First-principles data

Compound & Case & Functional & Remark & Result \\
\hline
SiH$_4$ adsorbed on the silicon-terminated (112) face of tetragonal MoSi$_2$ already covered with 4.8 chlorine atoms per square nanometer & 1.24 nm² cell & rev-vdW-DF2 & - & longest silicon-hydrogen bond length in the adsorbate 1.50 Å \\
Si$_3$H$_8$* on Mo$_3$Si(110) (Si-terminated) with 5.9 I per nm² pre-adsorbed & 1.35 nm² cell & rev-vdW-DF2 & it may split as it lands & longest silicon-hydrogen bond length in the adsorbate 1.50 Å; Si–Si bond distance in the adsorbate 2.35 Å \\
Si2H6 adsorbed on Si-terminated IrSi(011) (axes b < a < c) precovered with 4.4 PF3 per nm² & 1.57 nm² cell & rev-vdW-DF2 & - & longest silicon-hydrogen bond length in the adsorbate 1.50 Å; Si–Si bond distance in the adsorbate 2.35 Å \\
SiH$_2$C(CH$_3$)(NCH$_3$)$_2$ adsorbate on a Ni/Si-terminated NiSi(010) slab (bulk axes b < a < c) & - & rev-vdW-DF2 & - & longest silicon-hydrogen bond length in the adsorbate 1.61 Å \\